Relaxed structures from a DFT study of interstitial O at the Ga core of the Lomer edge dislocation in GaAs (F-43m)

They can include metastable forms and reference structures, such as a clean host or a free molecule. Learned potentials proposed many of the starting structures, and made any amorphous part.

The defect in the dipole's cell (As280Ga280O), relaxed in r2SCAN:
561
Lattice="19.9079 -20.1493 -2.0116 19.9108 20.1493 1.9971 0 0 16.0337" pbc="T T T"
Ga 19.922 -18.006 -0.007
As 21.998 -16.559 -0.008
As 18.054 -16.51 -0.007
Ga 24.418 -12.279 -0.01
Ga 20.431 -12.248 -0.008
Ga 16.539 -12.14 -0.006
Ga 12.627 -11.976 -0.005
As 26.495 -10.873 -0.01
As 18.526 -10.752 -0.006
As 22.444 -10.809 -0.009
As 10.613 -10.671 -0.004
As 14.634 -10.676 -0.006
Ga 8.633 -6.672 -0.002
Ga 12.598 -6.672 -0.005
Ga 16.5 -6.565 -0.006
Ga 20.373 -6.481 -0.009
Ga 24.379 -6.468 -0.01
Ga 28.47 -6.379 -0.011
Ga 32.582 -6.381 -0.012
As 10.615 -5.36 -0.003
As 6.731 -5.216 -0.002
As 14.507 -5.225 -0.005
As 18.365 -5.047 -0.009
As 22.323 -5.03 -0.009
As 26.36 -4.977 -0.01
As 34.692 -4.977 -0.012
As 30.526 -4.856 -0.011
Ga 9.419 -1.21 0.006
Ga 11.859 -1.23 -0.001
Ga 15.744 -0.872 -0.034
Ga 5.546 -0.821 -0.005
Ga 19.716 -0.751 -0.008
Ga 1.531 -0.745 -0.002
Ga 23.74 -0.702 -0.009
Ga 37.317 -0.7 -0.014
Ga 27.824 -0.622 -0.01
Ga 33.229 -0.621 -0.012
As 19.544 -19.407 1.998
Ga 18.28 -15.095 1.997
Ga 22.237 -15.141 1.998
As 20.314 -13.669 1.998
As 24.319 -13.724 2
As 16.469 -13.516 1.999
Ga 18.528 -9.36 1.998
Ga 22.452 -9.366 1.996
Ga 26.494 -9.387 1.997
Ga 30.522 -9.402 1.995
Ga 10.614 -9.329 2
Ga 14.624 -9.33 1.999
As 8.605 -8.015 2.001
As 12.622 -8.014 1.999
As 16.577 -7.933 1.999
As 20.471 -7.902 1.997
As 24.46 -7.926 1.995
As 28.51 -7.875 1.994
Ga 10.62 -4.026 2
Ga 14.399 -3.863 1.999
Ga 6.854 -3.85 2
Ga 18.178 -3.639 1.997
Ga 22.141 -3.6 1.996
Ga 26.227 -3.522 1.994
Ga 34.829 -3.522 1.992
Ga 30.527 -3.362 1.993
As 8.804 -2.498 2
As 12.449 -2.517 2
As 5.119 -2.211 2.003
As 16.142 -2.234 1.998
As 20.064 -2.157 1.997
As 24.069 -2.121 1.996
As 36.988 -2.119 1.991
As 28.228 -2.025 1.994
As 32.826 -2.024 1.992
Ga 13.306 1.735 1.998
Ga 8.019 1.944 2.002
Ga 3.989 2.098 2.003
O 11.488 2.092 1.998
Ga 17.225 2.086 1.997
Ga 21.213 2.14 1.996
Ga 25.138 2.204 1.996
Ga 35.911 2.205 1.99
Ga 28.794 2.681 1.994
Ga 32.257 2.683 1.992
As 10.235 3.324 2.001
As 6.126 3.497 2.002
As 15.056 3.461 1.998
As 19.126 3.58 1.997
As 23.08 3.637 1.996
As 26.773 3.933 1.994
As 34.276 3.936 1.992
As 30.524 4.279 1.993
Ga 8.581 7.74 2.001
Ga 12.624 7.715 2
Ga 16.709 7.863 1.998
Ga 20.703 7.9 1.997
Ga 24.596 8.009 1.995
Ga 28.509 8.172 1.994
As 10.611 9.244 2
As 14.626 9.26 1.999
As 18.687 9.335 1.998
As 22.61 9.397 1.996
As 26.502 9.472 1.995
Ga 24.648 13.592 1.996
Ga 16.764 13.679 1.999
Ga 20.774 13.674 1.997
As 18.822 15.121 1.998
As 22.786 15.113 1.997
Ga 19.942 -18.005 4.001
As 22.034 -16.566 4.001
As 18.067 -16.512 4.001
Ga 24.419 -12.277 4.006
Ga 20.432 -12.248 4.002
Ga 16.54 -12.139 4.003
Ga 12.628 -11.976 4.004
As 26.495 -10.869 4.007
As 18.527 -10.752 4.003
As 22.444 -10.808 4.002
As 10.613 -10.671 4.004
As 14.634 -10.676 4.003
Ga 8.633 -6.672 4.005
Ga 12.598 -6.672 4.003
Ga 16.5 -6.565 4.004
Ga 20.373 -6.481 4.002
Ga 24.38 -6.468 4.001
Ga 28.47 -6.379 3.999
Ga 32.582 -6.38 3.997
As 10.615 -5.36 4.004
As 6.731 -5.216 4.003
As 14.507 -5.225 4.004
As 18.365 -5.047 4.004
As 22.323 -5.03 4.001
As 26.36 -4.977 3.999
As 34.693 -4.977 3.996
As 30.527 -4.856 3.998
Ga 9.419 -1.21 3.994
Ga 11.859 -1.23 4.001
Ga 15.744 -0.872 4.031
Ga 5.547 -0.821 4.01
Ga 19.716 -0.75 4.001
Ga 1.531 -0.745 4.009
Ga 23.74 -0.702 4
Ga 37.317 -0.7 3.995
Ga 27.824 -0.622 3.998
Ga 33.229 -0.621 3.996
As 13.598 0.449 4.046
As 7.732 0.531 4.004
As 3.662 0.69 4.01
As 17.589 0.68 4.002
As 21.605 0.74 4.001
As 25.632 0.816 4
As 35.424 0.817 3.995
As 29.284 1.343 3.998
As 31.77 1.346 3.997
Ga 6.36 4.919 4.017
Ga 14.836 4.898 4.003
Ga 18.889 5.004 4
Ga 22.853 5.052 4.001
Ga 26.68 5.306 3.998
Ga 34.367 5.308 3.996
Ga 30.524 5.579 3.997
As 12.644 6.208 4.004
As 8.526 6.256 4.023
As 16.794 6.409 4.002
As 20.815 6.476 4.001
As 24.665 6.631 3.999
As 28.515 6.838 3.998
As 32.532 6.839 3.997
Ga 14.641 10.752 4.003
Ga 18.688 10.781 4.002
Ga 22.613 10.792 4
Ga 26.514 10.818 3.999
As 16.677 12.218 4.003
As 20.67 12.25 4.001
As 24.565 12.221 3.999
As 12.629 12.272 4.004
Ga 22.983 16.527 4.001
Ga 19.01 16.553 4.002
As 21.09 18 4.001
Ga 10.548 4.711 4.08
As 19.55 -19.406 6.006
Ga 18.287 -15.095 6.005
Ga 22.253 -15.141 6.005
As 20.324 -13.673 6.005
As 24.342 -13.737 6.004
As 16.474 -13.517 6.007
Ga 18.528 -9.36 6.007
Ga 22.452 -9.366 6.007
Ga 26.494 -9.385 6.01
Ga 10.614 -9.329 6.008
Ga 14.624 -9.331 6.007
As 8.605 -8.014 6.009
As 12.622 -8.014 6.008
As 16.577 -7.934 6.008
As 20.471 -7.902 6.007
As 24.46 -7.925 6.007
As 28.512 -7.876 6.003
Ga 10.613 -4.027 6.007
Ga 6.853 -3.853 6.006
Ga 14.389 -3.868 6.01
Ga 18.182 -3.645 6.015
Ga 22.138 -3.598 6.004
Ga 26.226 -3.521 6.003
Ga 34.829 -3.521 6.001
Ga 30.527 -3.362 6.002
As 8.797 -2.496 5.997
As 12.442 -2.519 6.008
As 5.118 -2.214 6.012
As 16.14 -2.246 6.028
As 20.06 -2.155 6.007
As 24.067 -2.12 6.005
As 36.988 -2.119 6
As 28.227 -2.024 6.003
As 32.827 -2.024 6.001
Ga 8.174 1.912 6.006
Ga 13.097 1.887 5.998
Ga 4.042 2.096 6.012
Ga 17.199 2.087 6.002
Ga 21.201 2.142 6.004
Ga 25.133 2.204 6.004
Ga 35.919 2.206 5.999
Ga 28.793 2.681 6.002
Ga 32.259 2.683 6.001
As 10.622 3.093 6.003
As 6.228 3.467 6.013
As 15.013 3.464 6.009
As 19.108 3.582 6.006
As 23.073 3.636 6.005
As 26.772 3.933 6.003
As 34.28 3.935 6.001
As 30.526 4.278 6.001
Ga 8.577 7.744 6.028
Ga 12.635 7.715 6.009
Ga 16.712 7.863 6.006
Ga 20.704 7.9 6.005
Ga 24.597 8.009 6.004
Ga 28.51 8.173 6.002
As 10.614 9.242 6.01
As 14.63 9.263 6.008
As 18.689 9.336 6.007
As 22.611 9.398 6.004
As 26.502 9.472 6.003
Ga 24.648 13.592 6.002
Ga 16.764 13.679 6.007
Ga 20.774 13.674 6.005
As 18.822 15.121 6.006
As 22.786 15.113 6.004
Ga 19.946 -18.004 8.01
As 22.04 -16.566 8.008
As 18.07 -16.512 8.009
Ga 24.429 -12.283 8.007
Ga 20.437 -12.25 8.009
Ga 16.542 -12.14 8.011
Ga 12.628 -11.977 8.012
As 26.51 -10.885 8.007
As 18.53 -10.755 8.01
As 22.452 -10.814 8.007
As 10.613 -10.672 8.012
As 14.635 -10.677 8.011
Ga 8.631 -6.673 8.014
Ga 12.594 -6.673 8.012
Ga 16.497 -6.567 8.012
Ga 20.373 -6.482 8.012
Ga 24.377 -6.464 8.008
Ga 28.471 -6.378 8.006
Ga 32.583 -6.38 8.005
As 10.612 -5.359 8.012
As 6.73 -5.216 8.011
As 14.503 -5.228 8.013
As 18.363 -5.05 8.017
As 22.32 -5.027 8.009
As 26.359 -4.976 8.007
As 34.693 -4.977 8.005
As 30.527 -4.855 8.006
Ga 9.401 -1.235 8.01
Ga 11.837 -1.243 8.01
Ga 5.552 -0.821 8.015
Ga 15.689 -0.831 8.013
Ga 1.537 -0.744 8.017
Ga 19.699 -0.748 8.009
Ga 23.733 -0.701 8.008
Ga 37.32 -0.699 8.003
Ga 27.821 -0.621 8.007
Ga 33.231 -0.62 8.005
As 7.749 0.531 8.012
As 13.489 0.521 8.015
As 3.673 0.694 8.017
As 17.562 0.689 8.01
As 21.591 0.742 8.009
As 25.626 0.816 8.009
As 35.427 0.818 8.003
As 29.283 1.343 8.006
As 31.77 1.346 8.005
Ga 10.62 4.622 8.008
Ga 6.398 4.912 8.015
Ga 14.836 4.907 8.012
Ga 18.888 5.006 8.01
Ga 22.853 5.053 8.009
Ga 26.68 5.306 8.007
Ga 34.37 5.308 8.005
Ga 30.525 5.578 8.005
As 8.58 6.211 8.012
As 12.653 6.207 8.011
As 16.798 6.41 8.011
As 20.816 6.477 8.01
As 24.666 6.631 8.008
As 28.515 6.838 8.006
As 32.534 6.838 8.005
Ga 10.617 10.746 8.014
Ga 14.643 10.753 8.013
Ga 18.689 10.782 8.011
Ga 22.614 10.793 8.008
Ga 26.515 10.819 8.007
As 16.678 12.218 8.012
As 24.565 12.221 8.006
As 12.631 12.272 8.013
As 20.671 12.25 8.009
Ga 22.981 16.525 8.01
Ga 19.01 16.552 8.011
As 21.089 17.999 8.01
As 19.55 -19.405 10.013
Ga 18.287 -15.095 10.014
Ga 22.253 -15.142 10.012
As 20.324 -13.673 10.013
As 24.342 -13.737 10.011
As 16.473 -13.517 10.015
Ga 18.528 -9.362 10.014
Ga 22.454 -9.368 10.01
Ga 26.494 -9.385 10.004
Ga 10.612 -9.33 10.017
Ga 14.622 -9.332 10.015
As 8.604 -8.015 10.018
As 12.62 -8.015 10.016
As 16.576 -7.936 10.015
As 20.473 -7.906 10.012
As 24.461 -7.925 10.008
As 28.512 -7.876 10.009
Ga 10.614 -4.027 10.017
Ga 6.847 -3.859 10.017
Ga 14.387 -3.867 10.016
Ga 18.167 -3.631 10.014
Ga 22.134 -3.597 10.013
Ga 26.224 -3.52 10.011
Ga 34.829 -3.521 10.009
Ga 30.527 -3.362 10.01
As 8.792 -2.506 10.017
As 12.441 -2.514 10.017
As 5.12 -2.212 10.02
As 16.116 -2.222 10.015
As 20.053 -2.152 10.014
As 24.062 -2.119 10.012
As 36.99 -2.119 10.008
As 28.226 -2.024 10.011
As 32.827 -2.024 10.009
Ga 8.18 1.909 10.019
Ga 13.055 1.905 10.015
Ga 4.05 2.098 10.02
Ga 17.185 2.094 10.014
Ga 21.196 2.143 10.013
Ga 25.131 2.205 10.013
Ga 35.921 2.206 10.007
Ga 28.793 2.681 10.01
Ga 32.26 2.683 10.009
As 10.617 3.102 10.017
As 6.237 3.468 10.019
As 14.997 3.463 10.015
As 19.101 3.582 10.014
As 23.07 3.636 10.013
As 26.771 3.932 10.011
As 34.281 3.934 10.009
As 30.526 4.278 10.01
Ga 8.599 7.714 10.018
Ga 12.634 7.713 10.017
Ga 16.713 7.864 10.015
Ga 20.705 7.901 10.014
Ga 24.597 8.009 10.012
Ga 28.51 8.172 10.01
As 10.617 9.239 10.017
As 14.631 9.261 10.016
As 18.69 9.336 10.015
As 22.612 9.398 10.012
As 26.503 9.472 10.011
Ga 24.647 13.591 10.01
Ga 16.765 13.679 10.016
Ga 20.774 13.674 10.014
As 18.822 15.121 10.015
As 22.786 15.113 10.014
Ga 19.942 -18.005 12.018
As 22.034 -16.566 12.016
As 18.067 -16.512 12.017
Ga 24.419 -12.278 12.01
Ga 20.432 -12.248 12.016
Ga 16.54 -12.14 12.019
Ga 12.627 -11.977 12.02
As 26.495 -10.869 12.006
As 18.526 -10.753 12.018
As 22.445 -10.81 12.014
As 10.612 -10.671 12.021
As 14.633 -10.677 12.019
Ga 8.631 -6.673 12.022
Ga 12.594 -6.673 12.02
Ga 16.498 -6.568 12.018
Ga 20.374 -6.483 12.013
Ga 24.379 -6.468 12.013
Ga 28.47 -6.379 12.013
Ga 32.582 -6.381 12.013
As 10.611 -5.359 12.022
As 6.729 -5.217 12.024
As 14.504 -5.229 12.019
As 18.364 -5.051 12.011
As 22.321 -5.03 12.016
As 26.359 -4.976 12.014
As 34.692 -4.977 12.013
As 30.526 -4.856 12.014
Ga 9.401 -1.235 12.024
Ga 11.837 -1.243 12.024
Ga 5.552 -0.821 12.024
Ga 15.689 -0.831 12.017
Ga 1.537 -0.744 12.025
Ga 19.699 -0.748 12.018
Ga 23.733 -0.701 12.017
Ga 37.32 -0.699 12.012
Ga 27.821 -0.621 12.015
Ga 33.231 -0.62 12.013
As 7.749 0.531 12.025
As 13.489 0.521 12.016
As 3.673 0.694 12.024
As 17.562 0.689 12.017
As 21.591 0.742 12.017
As 25.626 0.816 12.017
As 35.427 0.818 12.011
As 29.283 1.343 12.015
As 31.77 1.346 12.013
Ga 10.62 4.623 12.026
Ga 6.398 4.911 12.022
Ga 14.836 4.907 12.018
Ga 18.888 5.006 12.018
Ga 22.853 5.053 12.017
Ga 26.68 5.306 12.015
Ga 34.37 5.308 12.013
Ga 30.525 5.578 12.014
As 8.58 6.211 12.023
As 12.653 6.207 12.022
As 16.798 6.41 12.019
As 20.816 6.477 12.018
As 24.666 6.631 12.016
As 28.515 6.838 12.015
As 32.534 6.838 12.013
Ga 10.617 10.745 12.02
Ga 14.642 10.753 12.02
Ga 18.689 10.781 12.019
Ga 22.614 10.793 12.017
Ga 26.514 10.818 12.015
As 16.678 12.218 12.02
As 20.671 12.25 12.018
As 24.565 12.222 12.016
As 12.631 12.271 12.02
Ga 22.982 16.525 12.018
Ga 19.011 16.552 12.019
As 21.091 18 12.018
As 19.544 -19.407 14.021
Ga 18.28 -15.095 14.022
Ga 22.237 -15.141 14.02
As 20.314 -13.669 14.02
As 24.319 -13.725 14.015
As 16.469 -13.516 14.023
Ga 18.528 -9.36 14.022
Ga 22.451 -9.367 14.019
Ga 26.494 -9.387 14.016
Ga 30.522 -9.402 14.016
Ga 10.613 -9.329 14.025
Ga 14.623 -9.331 14.023
As 8.605 -8.014 14.027
As 12.622 -8.014 14.024
As 16.577 -7.934 14.023
As 20.471 -7.902 14.02
As 24.46 -7.927 14.018
As 28.51 -7.875 14.018
Ga 10.613 -4.027 14.026
Ga 6.853 -3.853 14.029
Ga 14.389 -3.869 14.022
Ga 18.182 -3.645 14.013
Ga 22.139 -3.6 14.02
Ga 26.226 -3.522 14.019
Ga 34.828 -3.522 14.017
Ga 30.527 -3.362 14.018
As 8.797 -2.496 14.037
As 12.442 -2.52 14.026
As 5.117 -2.214 14.027
As 16.14 -2.246 14.001
As 20.061 -2.156 14.02
As 24.066 -2.121 14.02
As 36.988 -2.119 14.015
As 28.227 -2.025 14.019
As 32.826 -2.024 14.017
Ga 8.174 1.913 14.032
Ga 13.097 1.887 14.033
Ga 4.042 2.096 14.029
Ga 17.199 2.087 14.025
Ga 21.201 2.142 14.022
Ga 25.133 2.205 14.021
Ga 35.919 2.206 14.015
Ga 28.793 2.681 14.019
Ga 32.259 2.683 14.018
As 10.622 3.093 14.031
As 6.227 3.467 14.025
As 15.013 3.464 14.022
As 19.107 3.582 14.023
As 23.073 3.637 14.021
As 26.772 3.933 14.019
As 34.28 3.935 14.017
As 30.526 4.278 14.018
Ga 8.577 7.744 14.007
Ga 12.634 7.715 14.024
Ga 16.711 7.863 14.024
Ga 20.705 7.9 14.022
Ga 24.597 8.009 14.02
Ga 28.509 8.172 14.019
As 10.614 9.242 14.024
As 14.63 9.263 14.024
As 18.689 9.335 14.024
As 22.611 9.398 14.021
As 26.502 9.473 14.02
Ga 24.647 13.591 14.021
Ga 16.764 13.678 14.024
Ga 20.774 13.673 14.022
As 18.822 15.12 14.023
As 22.785 15.112 14.021
As 13.598 0.449 15.984
As 7.731 0.531 16.034
As 3.662 0.69 16.031
As 17.589 0.68 16.024
As 21.605 0.74 16.025
As 25.631 0.816 16.025
As 35.424 0.817 16.019
As 29.284 1.343 16.023
As 31.77 1.346 16.022
Ga 10.546 4.711 15.955
Ga 6.36 4.919 16.021
Ga 14.835 4.898 16.027
Ga 18.889 5.004 16.028
Ga 22.853 5.052 16.026
Ga 26.68 5.306 16.023
Ga 34.367 5.308 16.021
Ga 30.523 5.579 16.022
As 12.644 6.208 16.029
As 8.526 6.257 16.012
As 16.794 6.409 16.029
As 20.815 6.476 16.026
As 24.665 6.631 16.024
As 28.514 6.838 16.023
As 32.532 6.839 16.022
Ga 14.641 10.752 16.029
Ga 18.688 10.781 16.028
Ga 22.613 10.792 16.025
Ga 26.515 10.818 16.024
As 16.677 12.218 16.029
As 20.67 12.25 16.027
As 24.565 12.221 16.025
As 12.629 12.271 16.029
Ga 22.98 16.525 16.025
Ga 19.009 16.552 16.027
As 21.089 17.999 16.025
